We ran r2SCAN+D3(BJ)-ATM on Ga$_2$In$_2$PSb$_3$ (R$\bar{3}$m) and found that its enthalpy of formation is -0.02 eV/atom.

When MoSr$_2$O$_5$ (C2) is calculated with PBEsol, the enthalpy of formation is -2.61 eV/atom.

We ran rev-vdW-DF2 on Bi$_4$P$_2$Se$_3$ (P$\bar{3}$m1) and found that its enthalpy of formation is -0.17 eV/atom.

We ran PBEsol on W$_6$Ta$_2$Ti (P$\bar{3}$1m) and found that its enthalpy of formation is -0.08 eV/atom.

When Pd$_2$Ba$_2$TeSeO$_{12}$ (C2) is calculated with MACE-MPA-0 (machine-learned potential), the enthalpy of formation is -1.42 eV/atom.

We ran LDA on Nb2Mn3Pt (P63/mmc) (remark: doubtful: it includes the strain energy of another functional's geometry) and found that its enthalpy of formation is -0.32 eV/atom.

When Hf$_4$O$_4$TeS$_3$ (I4mm) is calculated with r2SCAN (remark: doubtful: it includes the strain energy of another functional's geometry), the enthalpy of formation is -2.68 eV/atom.

We ran r2SCAN+rVV10 on Pt$_3$SnS$_8$ (C2/m) and found that its enthalpy of formation is -0.53 eV/atom.

When Zn$_5$MgSe$_6$ (P$\bar{6}$2m) is calculated with PBEsol, the enthalpy of formation is -0.59 eV/atom.

When MoCaBa$_2$O$_6$ (I4/m) is calculated with HSE06 (remark: doubtful: it includes the strain energy of another functional's geometry), the enthalpy of formation is -2.72 eV/atom.

When Y4CoCuS2 (Amm2) is calculated with TM (remark: doubtful: it includes the strain energy of another functional's geometry), the enthalpy of formation is -1.15 eV/atom.

When manganese(III) oxide (Mn$_2$O$_3$) (R$\bar{3}$) is calculated with vdW-DF-C09 (remark: doubtful: it includes the strain energy of another functional's geometry), the enthalpy of formation is -1.87 eV/atom. In experiments on Mn2O3 (phase not stated), the formation enthalpy is -957.6 kJ/mol, or -1.985 eV/atom (298 K).